First-principles data

1. O vacancy with added H near the amorphous ZrO2/amorphous Al2O3 interface, z = 5.4 Å into amorphous ZrO2, with z = 0 at interface 1: r²SCAN (remark: one site in one model; a metastable level in HSE06; the passivant doesn't stay bonded at the defect; the same calculation in HSE06 missed its lab check) (+2/+1) charge transition level above the VBM of amorphous ZrO2 1.36 eV